We ran DFT-PBE on V6Co16GeSi6 (space group Fm-3m, #225) and found that its net moment is 0.0 μB/atom.